Task: estimate the PBEsol on HSE06 geometries result for Hf at the Zr position next to F at the O position (Hf_Zr–F_O) in monoclinic zirconia (P21/c) (charge 0, spin 1/2, on the O site with 3 Zr at a mean 2.09 Å, about C1 symmetry, nucleus: Zr with 7 O at 2.04 to 2.28 Å, 3.37 Å from the atom with the most spin) (remark: hardly checked against measurements for such a metal; much of the isotropic part may be the PAW potential's error; the isotropic part is numerically unsure by about 3 MHz; the orbital term is left out, and may be large; the isotropic part lacks core polarization).
Answer: isotropic hyperfine parameter a for zirconium-91 6.67 MHz